Formula	Symmetry	Case	Method	Remark	Result
HfZrTi6N8	Amm2, #38	-	GGA-PBEsol	doubtful: it includes the strain energy of another functional's geometry	formation energy referenced to the Cmmm phases of ZrTi3N4 and HfTi3N4 -0.261 meV atom⁻¹
LuBiV2O8	I-4, #82	-	GGA-PBE	doubtful	electron effective mass 2.50 m_e
BaMg14Ga	Amm2, #38	-	SCAN	-	density of states N(E) averaged over approximately E_F ± 0.4 eV 0.466 states/eV per atom
Cd2Zn2S3Te	P3m1, #156	-	Stillinger-Weber (force field)	without LO-TO splitting	highest-frequency Γ mode without LO–TO splitting 441 cm⁻¹
Al7GaTe2Se2S4	-	freestanding sheet	GGA-PBE	-	⟨d_NN⟩ 2.395 Å; thickness between the outermost atoms 5.133 Å; unit-cell parameter a 7.550 Å; length of lattice vector b 13.00 Å; Al–neighbour distance averaged over the 4 closest atoms 2.478 Å; Ga–neighbour distance averaged over the 4 closest atoms 2.554 Å
BiSbTe2	P3m1, #156	Mo at the Sb position (MoSb) (site 3 of 3), 1 in every 9 substituted	GGA-PBE	-	largest single-site spin moment (m_max) 2.241 μ_B
tetragonal cesium bifluoride	-	-	PBE+D3(BJ)	-	atomic volume 19.1 Å³/atom
Ba2PbTiO6	P4mm, #99	neutral antisite Pb on the Ba sublattice (PbBa), supercell of 40 atoms	r²SCAN	-	calculated largest energy gap near the Fermi level 1.575 eV; calculated E_LUMO − E_HOMO 1.575 eV
K2Ag8Te3Se3	Pmm2, #25	-	r²SCAN	-	density of states N(E) averaged over approximately E_F ± 0.4 eV 0.341 states/eV per atom
monoclinic indium germanate	-	(110) surface plane, 5.3 Å slab	HSE06@PBE	-	ionization potential 8.81 eV
Si4C3Sn	Cm	-	rev-vdW-DF2	-	calculated bandgap 0.00 eV
MgZn3S2Te2	P3m1, #156	-	GGA-PBE	-	unit-cell parameter a 4.171 Å; lattice parameter c 13.53 Å; density 4.396 g/cm^3; ⟨d_NN⟩ 2.497 Å; shortest nearest-neighbor distance 2.355 Å
WMo2	P-3m1, #164	(10-10) surface plane, 3.8 Å slab	DFT-LDA	doubtful: it includes the strain energy of another functional's geometry	surface energy 3.60 J/m^2
C49 TiSi2	Cmcm	(001) surface, 3.6 Å film	GGA-PBE	-	density of states N(E) averaged over approximately E_F ± 0.2 eV 0.721 states/eV per atom
InAl3	P6_3/mmc, #194	(0001) surface plane, 7.7 Å slab	RPBE	-	WF 3.62 eV
PbSi2GeSn2	P3m1, #156	-	r2SCAN+D3(BJ)	-	density of states N(E) averaged over approximately E_F ± 0.4 eV 0.047 states/eV per atom
GeBi3SbTe7	P3m1, #156	neutral antisite Bi on the Te sublattice (BiTe) (site 2 of 7), supercell of 36 atoms	rev-vdW-DF2	doubtful	net spin magnetic moment per cell 0.047 μ_B; largest single-site spin moment (m_max) 0.004 μ_B
B27 titanium monosilicide	-	(001) surface plane, 5.0 Å slab	GGA-PBEsol	-	surface energy 2.65 J/m^2
Hg5Se2Te3	R3m	(11-20) surface, 6.8 Å film	GGA-PBEsol	-	calculated minimum direct band gap 0.659 eV
TiMoC	P3m1, #156	(11-20) surface plane, 7.5 Å slab	GGA-PBEsol	-	density of states N(E) averaged over approximately E_F ± 0.2 eV 0.788 states/eV per atom
tetragonal zircon BiVO4	I41/amd	(110) surface, 10.5 Å film	r²SCAN	-	conduction band minimum below the vacuum level 5.17 eV
SnP	I4mm	(100) surface, 9.5 Å film	GGA-PBEsol	-	density of states N(E) averaged over approximately E_F ± 0.2 eV 0.639 states/eV per atom
WMoC2	P-3m1, #164	(10-10) surface plane, 5.1 Å slab	GGA-PBEsol	doubtful: it includes the strain energy of another functional's geometry	surface energy 2.76 J/m^2
InAlSb2	R3m, #160	+0.75% biaxial epitaxial strain on (0001), i.e. {111} referred to the cubic parent cell	LAK	-	calculated largest energy gap near the Fermi level 1.086 eV; calculated E_LUMO − E_HOMO 1.086 eV